TASK run on Pt2Si2Y (I4/mmm) (remark: not checked against measurements; the lattice has imaginary phonons at 295 K in one or more functionals) finished: Fermi surface area summed over both spins = 27.1 Å⁻², mean Fermi velocity = 6.77 ×10⁵ m/s, density of states at the Fermi level = 0.489 states/(eV atom)
DFT-HSE06 run on CoSi2Y (Cmcm) (remark: not checked against measurements) finished: Fermi surface area summed over both spins = 23.7 Å⁻², mean Fermi velocity = 7.21 ×10⁵ m/s, density of states at the Fermi level = 0.334 states/(eV atom)